Computed values

Formula, Symmetry, System, Method, Remark, Result, observed
rutile MgF2, P42/mnm, +1% biaxial strain in the (001) plane, DFT-PBEsol, -, lowest optical phonon at the zone centre (negative if imaginary) 90.33 cm⁻¹; mean electronic relative permittivity 1.995; long-wavelength refractive index (mean over directions) 1.412; birefringence (extraordinary less ordinary index) 0.007, "unstrained MgF2 (P42/mnm): size of the birefringence 0.012 (single crystal, green light, optically positive); unstrained MgF2 (rutile, P42/mnm): electronic permittivity 1.9; unstrained MgF2 (tetragonal, P42/mnm): refractive index 1.38 (anisotropic)"
InAlMgO4, "R3m, no. 160", -, DFT-PBEsol, -, lowest optical phonon at the zone centre (negative if imaginary) 117.4 cm⁻¹; mean electronic relative permittivity 3.642; long-wavelength refractive index (mean over directions) 1.908; birefringence (extraordinary less ordinary index) -0.090, -
In6P3As2Sb, "P-4m2, no. 115", -, PET-OMAD-S (machine-learned potential), -, lowest optical phonon at the zone centre (negative if imaginary) 34.59 cm⁻¹, -
HfSnSe4, -, "2D form, in the unit cell of HfSnS4", DFT-PBEsol, -, lowest optical phonon at the zone centre (negative if imaginary) 31.75 cm⁻¹, -
rutile vanadium(IV) oxide, -, -, DFT-PBEsol, -, lowest optical phonon at the zone centre (negative if imaginary) -244.1 cm⁻¹, -
MoSe2, -, "sheet, on the lattice of MoS2", PET-MAD-S 1.6+D3(BJ) (machine-learned potential), -, lowest optical phonon at the zone centre (negative if imaginary) 162.9 cm⁻¹, -
ordered Ba0.5Sr0.5Cl2, "P4/mmm, no. 123", -, DFT-PBEsol, -, lowest optical phonon at the zone centre (negative if imaginary) 70.55 cm⁻¹; mean electronic relative permittivity 3.024; long-wavelength refractive index (mean over directions) 1.739; birefringence (extraordinary less ordinary index) 0.006, -
Al2Au, "Fm-3m, no. 225", in the unit cell of Al2Cu, PET-OMat-S (machine-learned potential), -, lowest optical phonon at the zone centre (negative if imaginary) 274.7 cm⁻¹, -
CdZnSSe, P3m1, at 2 GPa, DFT (LDA), -, lowest optical phonon at the zone centre (negative if imaginary) 27.11 cm⁻¹, -
K2TaNbO6, "P4/mmm, no. 123", at 4 GPa, DFT-PBEsol, -, lowest optical phonon at the zone centre (negative if imaginary) -132.1 cm⁻¹; mean electronic relative permittivity 5.933, -
InGaPSb, "Pmm2, no. 25", "ε_biax = +1.6% in the (010) plane, all other strains zero", DFT-PBEsol, -, lowest optical phonon at the zone centre (negative if imaginary) 56.98 cm⁻¹, -
Cu2Br3, "R-3c, no. 167", -, PET-OMat-S (machine-learned potential), -, lowest optical phonon at the zone centre (negative if imaginary) 43.50 cm⁻¹, -
ordered Mg0.5Cd0.5S, "R3m, no. 160", "biaxial ε_∥ = -3%, (10-10) plane", DFT-PBEsol, -, lowest optical phonon at the zone centre (negative if imaginary) 50.14 cm⁻¹; mean electronic relative permittivity 5.120; long-wavelength refractive index (mean over directions) 2.263, -
Mn2Au3Ni3, "P-4m2, no. 115", -, MACE-MPA-0 (machine-learned potential), -, lowest optical phonon at the zone centre (negative if imaginary) 71.20 cm⁻¹, -
SnBiSbTe4, -, 2D form, DFT-r2SCAN, -, lowest optical phonon at the zone centre (negative if imaginary) 27.77 cm⁻¹, -
TaAl, "P4/mmm, no. 123", -, DFT-r2SCAN, -, lowest optical phonon at the zone centre (negative if imaginary) 225.6 cm⁻¹, -
TiTaAgCu2, "I4mm, no. 107", -, MACE-MPA-0 (machine-learned potential), -, lowest optical phonon at the zone centre (negative if imaginary) 72.76 cm⁻¹, -
B3Al2Sb5, "C2, no. 5", -, MACE-MPA-0 (machine-learned potential), -, lowest optical phonon at the zone centre (negative if imaginary) 77.83 cm⁻¹, -
trigonal tellurium, "P3_121, no. 152", at 4.5 GPa, r²SCAN+rVV10, -, lowest optical phonon at the zone centre (negative if imaginary) 87.95 cm⁻¹, -
hexagonal-diamond Ge, P63/mmc, -, Tersoff (force field), -, lowest optical phonon at the zone centre (negative if imaginary) 111.0 cm⁻¹, -
CaH2O2, -, 2D form, PBEsol+D3(BJ), -, lowest optical phonon at the zone centre (negative if imaginary) 241.3 cm⁻¹, -
RbNi2As2, "I4/mmm, no. 139", -, DFT-PBE, -, lowest optical phonon at the zone centre (negative if imaginary) 51.63 cm⁻¹, -
niobium(IV) selenide (NbSe2), -, "2D form, -2.4% in-plane biaxial strain", DFT-PBE, -, lowest optical phonon at the zone centre (negative if imaginary) 128.8 cm⁻¹, -
t-elemental selenium, -, -, PET-MAD-S 1.6+D3(BJ) (machine-learned potential), doubtful: it relaxed to a cell whose proportions differ from the given one's by over 8%, lowest optical phonon at the zone centre (negative if imaginary) 94.62 cm⁻¹, -
2H-copper indium oxide, -, "biaxial ε_∥ = +1.6%, (11-20) plane", DFT-PBE, -, lowest optical phonon at the zone centre (negative if imaginary) 40.43 cm⁻¹, -
Y2TaNbO8, "C2, no. 5", -, MACE-MPA-0 (machine-learned potential), -, lowest optical phonon at the zone centre (negative if imaginary) 110.4 cm⁻¹, -
KNa2Cl3, "Immm, no. 71", -, DFT-r2SCAN, -, lowest optical phonon at the zone centre (negative if imaginary) 72.11 cm⁻¹, -
SrZrPd4Al4, "P4mm, no. 99", -, MACE-MPA-0 (machine-learned potential), -, lowest optical phonon at the zone centre (negative if imaginary) 52.45 cm⁻¹, -
Cd3MgS2Se2, "P3m1, no. 156", -, MACE-MPA-0 (machine-learned potential), -, lowest optical phonon at the zone centre (negative if imaginary) 30.62 cm⁻¹, -
Sc3AlN4, P4/mmm, "+2.4% uniaxial strain along [110], other dimensions held", DFT-PBEsol, doubtful, lowest optical phonon at the zone centre (negative if imaginary) -172.0 cm⁻¹, -
ordered InAs0.5Sb0.5, "P3m1, no. 156", -, MACE-MPA-0 (machine-learned potential), -, lowest optical phonon at the zone centre (negative if imaginary) 41.01 cm⁻¹, -
NbP, P63/mmc, -, DFT-PBEsol, -, lowest optical phonon at the zone centre (negative if imaginary) 204.0 cm⁻¹, -